Calculated properties

Boltzmann equation in r2SCAN+rVV10 gives GdAgTe2 [#113] (temperature: 300) (remark: without scattering by spins) a mean phonon thermal conductivity κph at 300 K calculated using r2SCAN with van der Waals corrections of 1.15 W/mK, a minimum over directions of the lattice thermal conductivity κl at 300 K from r2SCAN Boltzmann transport of 1.14 W/mK and a highest-to-lowest directional ratio of lattice thermal conductivity κl at 300 K obtained by solving the BTE with r2SCAN force constants of 1.01. r²SCAN gives the (0001) surface of KAlMo2O8 [P-3m1] (remark: may be polar) a surface formation energy of 0.8 J m-2. PBE0 predicts that barium tritelluride [#113] has an atomic volume of 36 Å³ per atom. r²SCAN predicts that Sr2Ga3Sn [#69] has an elastic shear modulus of 37 GPa and a Young's modulus E of 89 GPa. HSE06 gives TaIBr4 [#2] a calculated band-gap energy of 2.5 eV. r²SCAN gives a (10-12) slab of langasite-type La3Ga5SnO14 a surface formation energy of 1.4 J m-2. Boltzmann equation in the hybrid HSE06 gives PrY3S6 [P21/m] (temperature: 300) an orientationally averaged κph at T = 300 K from the BTE with HSE06 force constants of 3.42 W/mK, a smallest principal value of the HSE06 BTE lattice thermal conductivity tensor at 300 K of 2.43 W/mK, a κL anisotropy (max/min) at 300 K from the HSE06 phonon BTE of 1.88, an average phonon linewidth-to-frequency ratio at 300 K from the Boltzmann transport equation with HSE06 of 1.57 % and a relative weight of the Wigner coherence term in κ_lat at 300 K (BTE with the HSE06 hybrid functional) of 6.95 %. r2SCAN+U+rVV10 gives Li3Mn2Cl8 [#13] (remark: the magnetic order is undecided) a site magnetic moment (max.) of 4.44 μB and a saturation magnetisation μ_0M_s of 0.00 T. Boltzmann equation in r2SCAN+U predicts that tetragonal spinel cadmium manganite has a wave-like tunneling fraction of the lattice thermal conductivity at 300 K from the Boltzmann transport equation with r2SCAN+U of 5.78 % and a mode-averaged phonon linewidth normalized by frequency at 300 K in r2SCAN with a Hubbard U correction of 1.9 %. r2SCAN+rVV10 predicts that Th4SiBi3 [#13] has an elastic shear modulus of 36 GPa and a Young's modulus E of 94 GPa. r²SCAN gives ordered Mg0.25Cd0.25Zn0.5Se [#121] a r2SCAN-calculated ε_inf of 5.77. HSE06 gives Ca2LaRuO6 [#7] a calculated band-gap energy of 2.7 eV. r2SCAN's bands fitted to HSE06's (with spin-orbit coupling) gives Y3CuSnSe7 [#173] (temperature: 900, bands: hse06, doping: 19) a band gap (+) or band overlap (−) of the band structure used, in HSE06 with SOC of 1.87 eV. HSE06 gives PbZn2SiN4 [Pmn21] an atomic volume of 12 Å³ per atom. r²SCAN gives BeGeN2 [#33] (temperature: 300, carriers: holes, doping: 19) a ratio of the maximum p-type power factor along the best axis to the worst-axis power factor at the same carrier concentration (AMSET, 300 K) of 1.3, a valence-band deformation potential of 2.6 eV, an electronic dielectric constant supplied to AMSET of 4.9, an εs (AMSET input) of 9.1 and an effective energy of the polar optical phonons of 101 meV. r²SCAN gives Ca2MnTaO6 [#11] a crystal density of 5.82 g/cm3, an E_hull (compound itself excluded from the hull) of 15 meV per atom and an E_coh per atom of 6.27 eV per atom. When CaMn0.5Ta0.5O3 (alloy, orthorhombic perovskite, Pnma) is measured, the density is 5.811 g/cm³ (X-ray density). PBEsol, with the gap widened to HSE06's gives K3Ag3P2 [R-3m] an ε∞ (scissor-corrected to the HSE06 gap) of 7.1 and a static dielectric constant with the band gap corrected to the HSE06 value of 13.1. r2SCAN+rVV10 gives Hg3TeS2 [#5] a magnetic moment of 0.0 μB per atom. r2SCAN+rVV10 predicts that Cu2CdGeTe3Se [#8] has a κL along the highest-κ direction at 300 K (r2SCAN, BTE) of 4.52 W/mK. r²SCAN predicts that a (011) slab of Ti3PtN [#63] has a surface formation energy of 2.2 J m-2. HSE06 predicts that Cu4ZrSe4 [#121] has a calculated band-gap energy of 2.5 eV. Boltzmann equation in r2SCAN+rVV10 predicts that CuIn2PS2 [#119] has a highest-to-lowest directional ratio of lattice thermal conductivity κl at 300 K obtained by solving the BTE with r2SCAN force constants of 1.54, a minimum over directions of the lattice thermal conductivity κl at 300 K from r2SCAN Boltzmann transport of 6.46 W/mK, a mean relative phonon linewidth at 300 K (dispersion-corrected r2SCAN) of 1.6 % and a direction-averaged lattice contribution to the thermal conductivity at 300 K from Boltzmann transport theory at the r2SCAN level of 8.76 W/mK. r²SCAN predicts that Ca2Ge3O8 [#12] has a magnetic moment of 0.0 μB per atom. r2SCAN+rVV10 gives Cd5Ga2Se8 [#119] a calculated band-gap energy of 1.3 eV. HSE06 gives Li2MgCdP2 [P-4m2] a calculated minimum direct band gap of 2.23 eV, a calculated Eg (with SOC) of 2.03 eV, a crystal density of 3.22 g/cm3 and an E_hull (compound itself excluded from the hull) of 1 meV per atom. r²SCAN predicts that Fe2VAl [Fm-3m] has a K0 of 239 GPa. r²SCAN gives Ca2Pd2Ge [#43] an atomic volume of 21 Å³ per atom. Eliashberg theory (on r2SCAN's linear response, with PBEsol's spin-orbit correction) predicts that Sc3Sb2Te [#71] has a r2SCAN electronic specific heat coefficient γ, including any spin-orbit correction of 6.37 mJ/(mol K²), a r2SCAN superconducting critical temperature from the anisotropic Eliashberg equations with any spin–orbit coupling (SOC) correction applied of 0.0 K, a λe-ph of 0.20, an isotropic Migdal–Eliashberg critical temperature of 0.0 K, an electron–phonon coupling constant times mean square phonon energy (r2SCAN, including any spin–orbit correction) of 83 meV² and a logarithmic moment ω_log of the Eliashberg spectral function at the r2SCAN level, after any spin-orbit correction of 18.0 meV. r²SCAN predicts that Nb2O2(S2O5)(SO3)2 [Pc] has an atomic volume of 14 Å³ per atom. r²SCAN predicts that SrMg2Cu9 [#194] has a K0 of 98 GPa. r²SCAN predicts that CdAlSbTe [R3m] has a κL along the highest-κ direction at 300 K (r2SCAN, BTE) of 9.76 W/mK. r2SCAN linear response, Monte Carlo gives MnCo3Ge2 [#164] (transition: Curie) a Curie point from linear-response theory of 796 K.